Calculated properties

Compound; Space group; System; Functional; Surface energy [J/m²]
(010)-oriented Li2SbF5 surface; #8; -; r2SCAN meta-GGA; 0.39
MgZnSn; P63mc; (0001) surface; r2SCAN meta-GGA; 0.68
(21-30)-oriented Hf6NiSb2 surface; #189; no spin; r2SCAN meta-GGA; 1.83
(010)-oriented MgHg4Te5 surface; #36; -; r²SCAN+rVV10; 0.25
Mg4Hg11CrS16; I-42m; (112) surface; r²SCAN+rVV10; 0.56
(11-21)-oriented NiPdAs surface; #189; no spin; r2SCAN meta-GGA; 0.85
(111)-oriented InGaSnO5 surface; #62; -; r2SCAN meta-GGA; 0.95
(100)-oriented Sc3SnN surface; #221; -; r²SCAN+rVV10; 1.37
(02-3)-oriented Y8Sc7SbO24 surface; #2; -; r2SCAN meta-GGA; 1.15
(011)-oriented NbCoRu surface; #74; -; r2SCAN meta-GGA; 2.74
(21-31)-oriented La6IrO12 surface; #148; -; r2SCAN meta-GGA; 0.79
GaNb(PO4)2(SO4); Cc; (010) surface; r2SCAN meta-GGA; 0.95
Ti2CO; I41/amd; (100) surface; r2SCAN meta-GGA; 1.53
TaCo3; R-3m; (02-21) surface; r2SCAN meta-GGA; 2.67
(22-3)-oriented MgSnAsP surface; #9; -; r2SCAN meta-GGA; 0.75
(120)-oriented orthorhombic calcium titanium oxide surface; -; -; r²SCAN+U+rVV10; 1.53
(011)-oriented olivine-type calcium thiosilicate surface; -; -; r²SCAN+rVV10; 0.74
(101)-oriented Ag2MgSiTe4 surface; #82; -; r2SCAN meta-GGA; 0.30
(10-11)-oriented Cr4GaAlC2 surface; #187; -; r2SCAN meta-GGA; 1.98
(001)-oriented SrAg2SiS4 surface; #121; -; r²SCAN+rVV10; 0.55
(111)-oriented YMn15Ni16 surface; #225; -; r2SCAN meta-GGA; 1.96
(101)-oriented La5AgTe4 surface; #12; -; r2SCAN meta-GGA; 0.51
(010)-oriented LaTaN3 surface; #74; -; r2SCAN meta-GGA; 0.17
SrLa4Pt4; I4/m; (001) surface; r2SCAN meta-GGA; 0.64
Zr24RuW7N48; Cm; (021) surface; r2SCAN meta-GGA; 1.00
Ca3Ga11; Immm; (011) surface; r2SCAN meta-GGA; 0.73
(111)-oriented Mo3Ni surface; #223; no spin; r2SCAN meta-GGA; 2.86
Ca4Ta6O19; I23; (100) surface; r2SCAN meta-GGA; 0.98
(21-30)-oriented PrPt5 surface; #191; -; r2SCAN meta-GGA; 1.77
(111)-oriented MoBe12 surface; #139; -; r2SCAN meta-GGA; 2.52
(211)-oriented MnFe3Al4 surface; #139; -; r2SCAN meta-GGA; 1.95
(201)-oriented MgHf2Pt2 surface; #127; -; r2SCAN meta-GGA; 1.61